Computed values

According to RPBE//r²SCAN+rVV10, the etch step (*O)2SiF2 + H2S(g) → (*O)SiF2(SH) + *OH (H2S breaking the Si-O back bond; once the site has reacted with 1 HF) on amorphous SiO2 slab terminated with OH at an areal density of 4.1 nm⁻² (site: Si, initial bonds: F 1.57 Å, F 1.58 Å, O 1.60 Å, O 1.61 Å, bond broken: 1.61 Å, cell area: 1.45 nm²) (remark: r2SCAN+rVV10 missed its lab check on barriers; one patch of a glass that a learned potential made; one site of one small amorphous model; the surface is metastable, as it has a lower form) has a reaction barrier measured from the adsorbed initial state of 1.83 eV, a saddle-point energy relative to the separated-reactant asymptote of 1.73 eV and a back-reaction barrier of 1.32 eV.

At the rev-vdW-DF2//r²SCAN+rVV10 level, the ligand transfer F* + BCl3 → Cl* + BFCl2, which hands Cl to a top Al atom (originally bonded to 5 F) on α-AlF3(01-12) at its fivefold site (1.92 nm² cell) (remark: r2SCAN+rVV10 missed its lab check on barriers; a lower path may exist; the saddle may be that of another motion) shows a reaction barrier with respect to the adsorbed reactant of 0.46 eV, a saddle-point energy relative to the separated reactants of -0.35 eV and an activation energy of the reverse reaction, measured from the adsorbed products of -0.01 eV.

At the rev-vdW-DF2 on r²SCAN+rVV10 geometries level, the reaction Si-CH3 + H2 → Si-H + CH4 of one molecule with one Si-CH3 bond in amorphous hydrogenated silicon carbonitride (a-SiCN:H) containing 39 at.% hydrogen (Si36N22C28H54 model) (bond with min. ETS among those tested) (remark: barely checked against measurements; the glass is a bond-switching model; probably about 0.2 eV too low, to judge by coupled cluster on molecules) shows an activation energy Ea from the lowest-energy pre-reaction state at the bond of 2.60 eV.

At the HSE06-D3(BJ)//r²SCAN+rVV10 level, the reaction SiH2I2(g) → SiH2I* + I* (dissociative adsorption; the two halves go to neighbouring atoms of two dimers in one row) at whichever two nearby dimer atoms give the lowest path (bare Si and bare Si) on clean Si(001)-2×1 (2.36 nm² cell) (remark: r2SCAN+rVV10 missed its lab check on barriers; a lower path may exist; a state with two lone dangling bonds may have a lower, spin-polarized form) shows an activation energy with respect to the adsorbed reactant of 0.15 eV, a ΔETS with reactants at infinite separation as reference of -0.92 eV, a reverse barrier height Eb,rev of 2.25 eV and an overall barrier height, largest energy difference between any state and a later, higher one of 0.15 eV.

At the rev-vdW-DF2//r²SCAN+rVV10 level, the reaction Hf-N-H* + BCl3 → Hf-N-BCl2* + HCl (next cycle's ligand exchange; following N-H* + HfCl4 → N-HfCl3* + HCl and then N-HfCl3* + NH3 → N-HfCl2(NH2)* + HCl and then N-HfCl2(NH2)* + NH3 → N-HfCl(NH2)2* + HCl and then N-HfCl(NH2)2* + NH3 → N-Hf(NH2)3* + HCl; the grafted Hf is bonded to one N and two NH2 of the surface) on β-Si3N4(0001) terminated with 6.0 NH2 and 6.0 NH groups per nm² (cell cross-section 1.50 nm² parallel to the surface) (remark: r2SCAN+rVV10 missed its lab check on barriers) shows an activation barrier from an intermediate of 0.81 eV, a ΔETS with reactants at infinite separation as reference of -1.62 eV, a reverse barrier from an intermediate of 1.23 eV and an overall kinetic barrier for reaction and desorption (largest cumulative climb between any state and a later one) of 1.25 eV.

According to optB88-vdW//r²SCAN+rVV10, the reaction Mo(CO)6 → Mo(CO)6* (between the inhibitors) at a full inhibitor layer of (dimethylamino)trimethylsilane (bound by SiMe3(NMe2) → SiC5H14N* + ½ H2; 2.0 per nm²) on bare Mo(110) (1.54 nm² cell) (remark: not checked against measurements; its electronic state is in doubt; the inhibitors move aside, over an unknown barrier; the top may be a constrained point on the way into the layer) has an energy barrier with respect to the adsorbed state of 0.84 eV.

At the ωB97M-V//r²SCAN+rVV10 level, the etch step (*Ge)2(*GeH)SiF + HF(g) → (*Ge)2SiF2 + *GeH2 (HF breaking the Si-Ge dimer bond) on Si0.5Ge0.5(100) (2×1) reconstruction with one H on each atom of the dimers (initial Si site coordination: 1 F at 1.61 Å + 3 Ge at 2.38/2.39/2.45 Å, A_cell = 1.22 nm²) (remark: r2SCAN+rVV10 missed its lab check on barriers; one random arrangement of the alloy) shows a reaction barrier with respect to the adsorbed reactant of 1.45 eV, a saddle-point energy relative to the separated reactants of 1.15 eV and a transition-state energy relative to the final state, ETS − EFS of 2.67 eV.

At the r²SCAN+rVV10 level, the reaction Si-O + H2O → Si-OH + H-O of one molecule with one Si-O bond in amorphous Si2N2O (at one 1.64 Å bond picked as typical, with the attacked Si bonded to 1 O and 3 N, and the leaving O to 2 Si at an angle of 114° to the bond) (remark: barely checked against measurements; a learned potential made the glass; other bonds change too; probably about 0.2 eV too low, to judge by coupled cluster on molecules; includes the molecule's move from another atom, where it may react more easily; the attacked bond doesn't fully break) shows an activation energy Ea from the lowest-energy pre-reaction state at the bond of 2.13 eV.

At the rev-vdW-DF2//r²SCAN+rVV10 level, the reaction (O)2AlEt* + H2O → (O)2Al(OH)* + C2H6 (co-reactant's ligand exchange; following O-H* + AlEt3 → O-AlEt2* + C2H6 and then O-H* + O-AlEt2* → (O)2AlEt* + C2H6; the grafted Al is bonded to one Al, two O and one OH of the surface) on hydroxyl-terminated α-Al2O3(0001), 15.3 bridging OH per nm² (cell cross-section 1.37 nm² parallel to the surface) (remark: r2SCAN+rVV10 missed its lab check on barriers; a higher saddle may lie on the way; the saddle covers only a later part of the step) shows an activation energy with respect to the adsorbed reactant of 0.76 eV, a ΔETS with reactants at infinite separation as reference of 0.11 eV and a reverse reaction barrier relative to the adsorbed product state of 1.28 eV.

According to rev-vdW-DF2//r²SCAN+rVV10, the reaction Ru(PhEt)(Et-chd) → Ru(PhEt)* + Et-chd* (Ru(PhEt)(Et-chd) = (1-ethyl-1,4-cyclohexadiene)(ethylbenzene)ruthenium) on clean TiN(100) surface (cell footprint 1.16 nm²) (remark: r2SCAN+rVV10 missed its lab check on barriers; a lower path may exist; a lower, reacted state exists; crowded by its periodic images; other bonds change too; the saddle may be that of another motion) has an energy barrier with respect to the adsorbed state of 1.40 eV.

At the rev-vdW-DF2//r²SCAN+rVV10 level, the ligand transfer F* + Si(CH3)4 → CH3* + SiF(CH3)3, which hands CH3 to a top Hf atom (originally bonded to 6 F) on a-HfF4 (simulation cell with a 1.39 nm² cross-section parallel to the surface) (remark: r2SCAN+rVV10 missed its lab check on barriers; one site of one small amorphous model; the barrier may be largely the molecule's release from another site) shows a reaction barrier with respect to the adsorbed reactant of 1.31 eV, a saddle-point energy relative to the separated reactants of 0.94 eV, an activation energy of the reverse reaction, measured from the adsorbed products of 1.02 eV and an overall barrier height with desorption, max(Ej − Ei) for state j after state i of 1.31 eV.

According to optB88-vdW//r²SCAN+rVV10, the reaction O-H* + Mo(C6H6)2 → O-Mo(C6H6)(C6H6·H)* on Cu2O(100) with 5.6 bridging OH per nm² (a model of copper's native oxide) (1.43 nm² cell) (remark: r2SCAN+rVV10 missed its lab check on barriers; a lower path may exist) has an energy barrier with respect to the adsorbed state of 1.54 eV.

According to HSE06-D3(BJ)//r²SCAN+rVV10, the reaction CH3* + H* → CH4(g) (recombinative desorption) at two bonded surface atoms (Ga-CH3 and N-H) on otherwise clean GaN(10-10) under +3.0% in-plane strain (cell cross-section 1.40 nm² parallel to the surface) (remark: r2SCAN+rVV10 missed its lab check on barriers) has an activation energy barrier (Ea) of 2.40 eV and a reverse reaction barrier relative to the adsorbed product state of 0.99 eV.

According to optB88-vdW//r²SCAN+rVV10, the reaction Ru(dmbd)(CO)2* + H2 → Ru(dmbd)(CO)(H2)* + CO on a-TiO2 with 4.1 OH groups per nm² after chemisorption of Ru(DMBD)(CO)3 as Ru(DMBD)(CO)2* with loss of CO (cell footprint 1.46 nm²) (remark: not checked against measurements; one patch of a glass that a learned potential made; the ligand could probably leave far faster unaided) has an energy barrier with respect to the adsorbed state of 1.78 eV and a ΔE‡ relative to the separated reactants of 1.53 eV.

At the RPBE//r²SCAN+rVV10 level, the reaction B2H6(g) → BH3* + BH3(g) (dissociative adsorption; one BH3 stays on the C atom) at the two atoms of one dimer (bare Si and bare C) on Si(001)-(2×1) with all other surface sites capped by H (cell cross-section 2.36 nm² parallel to the surface) (remark: r2SCAN+rVV10 missed its lab check on barriers; the saddle covers only part of the step) shows an activation energy with respect to the adsorbed reactant of 0.27 eV, a ΔETS with reactants at infinite separation as reference of 0.39 eV and an overall kinetic barrier for reaction and desorption (largest cumulative climb between any state and a later one) of 0.39 eV.

At the RPBE//r²SCAN+rVV10 level, the reaction SiH2Cl2(g) → SiHCl2* + H* (dissociative adsorption; SiHCl2 goes to the As atom and H to the Si atom) at the two atoms of one dimer (bare Si and bare As) on clean Si(001)-2×1 (2.36 nm² cell) (remark: r2SCAN+rVV10 missed its lab check on barriers) shows an activation energy with respect to the adsorbed reactant of 0.60 eV, a ΔETS with reactants at infinite separation as reference of 0.80 eV, a reverse barrier height Eb,rev of 1.29 eV and an overall barrier height, largest energy difference between any state and a later, higher one of 0.80 eV.